the gas-phase silylation ZrF4 + Si2H6 → Zr(SiH3)F3 + SiH3F by transition-state theory with Eckart tunneling on PW6B95-D3(BJ)//ωB97X-D3(BJ) (remark: not checked against measurements) → log10 of the rate constant in cm³ molecule⁻¹ s⁻¹ (100 °C, high-pressure limit) -31.9, log10 of the rate constant in cm³ molecule⁻¹ s⁻¹ (200 °C, high-pressure limit) -28.1, log10 of the rate constant in cm³ molecule⁻¹ s⁻¹ (300 °C, high-pressure limit) -25.6, log10 of the rate constant in cm³ molecule⁻¹ s⁻¹ (400 °C, high-pressure limit) -23.8